Simulation summary

SrZnSb₂ (No. 139) by r2SCAN+rVV10 -> worst-axis resistivity scaling figure of merit ρ_0 × λ 343 ×10⁻¹⁶ Ω m²
Cu₂MgCr₄S₈ (No. 166) by HSE06 hybrid DFT -> theoretical E_g^dir 1.62 eV
Ba₂CoRuO₆ (No. 139) by r2SCAN+U -> atomic volume 13 Å³/atom
Ca₂PdSnO₆ (No. 14) by r2SCAN meta-GGA -> effective mass of electrons 1.90 m_0